compound, symmetry, case, theory, result, expt.
monoclinic CoRe2O8, C2/m, -, r2SCAN+rVV10, density 5.95 g/cm³; energy above the convex hull of competing phases -31 meV/atom; E_coh 5.65 eV atom⁻¹, CoRe2O8 (phase not stated): density 5.33 g/cm³
LaRhAgSn2, P4/nmm, -, r²SCAN, density 8.41 g/cm³; E_coh 4.43 eV atom⁻¹; density of states at the Fermi level 0.459 per eV per atom, -
rhombohedral Ac2GeBr2, R-3m, -, r2SCAN+rVV10, density 6.21 g/cm³; energy above the convex hull of competing phases 6 meV/atom; E_coh 4.65 eV atom⁻¹, -
rhombohedral Zn2In2S5, R3m, -, r2SCAN+rVV10, density 4.41 g/cm³; energy above the convex hull of competing phases 86 meV/atom; E_coh 3.45 eV atom⁻¹, -
cubic Rh2As, Fm-3m, -, r²SCAN, density 10.11 g/cm³; energy above the convex hull of competing phases -116 meV/atom; E_coh 5.11 eV atom⁻¹; density of states at the Fermi level 0.34 per eV per atom, -
monoclinic LiYNi4B4, C2, -, r²SCAN, density 5.48 g/cm³; energy above the convex hull of competing phases 80 meV/atom; E_coh 5.31 eV atom⁻¹; density of states at the Fermi level 0.15 per eV per atom, -
tetragonal Mn2Co2As2N, I4/mmm, -, r²SCAN, density 6.88 g/cm³; E_coh 3.98 eV atom⁻¹; density of states at the Fermi level 0.361 per eV per atom, -
hexagonal calcium fluoroberyllate (CaBeF4), P6222, -, PBE, density 2.34 g/cm³; energy above the convex hull of competing phases 25 meV/atom; E_coh 5.30 eV atom⁻¹, -
4H-cadmium iodide, P63mc, -, r2SCAN+D4, density 5.53 g/cm³; energy above the convex hull of competing phases -80 meV/atom, density 5.67 g/cm³
Tl4SnTe3, I4/mcm, -, r2SCAN+rVV10, density 8.63 g/cm³; energy above the convex hull of competing phases 0 meV/atom; E_coh 2.88 eV atom⁻¹, "density 8.65 g/cm³ (tetragonal, calculated from lattice parameters, X-ray density)"
S4O5F8, P1, -, r2SCAN+D4, density 2.35 g/cm³, -
monoclinic tantalum ditelluride (TaTe2), C2/m, -, r2SCAN+rVV10, density 9.09 g/cm³; energy above the convex hull of competing phases 20 meV/atom; E_coh 4.86 eV atom⁻¹; density of states at the Fermi level 0.45 per eV per atom, "TaTe2 (monoclinic, C2/m): density 9.4 g/cm³ (298 K)"
trigonal thallium chromate (Tl2CrO4), P-3m1, -, PBE, density 6.36 g/cm³; E_coh 4.42 eV atom⁻¹, Tl2CrO4 (Pnma): density 6.91 g/cm³
hexagonal Ca2La3Sb3As, P63/mcm, -, r²SCAN, density 5.61 g/cm³; energy above the convex hull of competing phases 63 meV/atom; E_coh 4.33 eV atom⁻¹; density of states at the Fermi level 0.74 per eV per atom, -
monoclinic Bi2MnFeO6, Cm, -, r2SCAN+U+rVV10, density 7.95 g/cm³; energy above the convex hull of competing phases 43 meV/atom, -
monoclinic (C6H8N2)(I2), C2/m, -, r2SCAN+D4, density 2.39 g/cm³; energy above the convex hull of competing phases 323 meV/atom, -
orthorhombic EuPO2N, Cmc21, -, r2SCAN+rVV10, density 5.66 g/cm³; energy above the convex hull of competing phases 36 meV/atom; E_coh 5.68 eV atom⁻¹, -
orthorhombic sodium alanate (NaAlH4), Cmc21, spin-unpolarized, r²SCAN, density 1.46 g/cm³; E_coh 2.52 eV atom⁻¹, "NaAlH4 (phase not stated): density 1.28 g/cm³ (experimental density, tetragonal)"
monoclinic CuTaS3, Cm, spin-unpolarized, r²SCAN, density 5.54 g/cm³; E_coh 5.04 eV atom⁻¹, -
orthorhombic sodium permanganate (NaMnO4), Imma, -, r²SCAN, density 2.75 g/cm³; E_coh 4.08 eV atom⁻¹, -
triclinic Li3Co2O5, P-1, -, r2SCAN+U, density 4.57 g/cm³; energy above the convex hull of competing phases 7 meV/atom, -
trigonal LaAgCdSb2, P3m1, -, r2SCAN+rVV10, density 7.08 g/cm³; energy above the convex hull of competing phases 49 meV/atom; E_coh 3.51 eV atom⁻¹, -
orthorhombic Na2FeSe2, Ibam, -, r2SCAN+rVV10, density 3.82 g/cm³; energy above the convex hull of competing phases 1 meV/atom; E_coh 3.47 eV atom⁻¹, -
enargite-type copper selenophosphate, -, -, r²SCAN, density 5.47 g/cm³; energy above the convex hull of competing phases -24 meV/atom; E_coh 3.35 eV atom⁻¹, -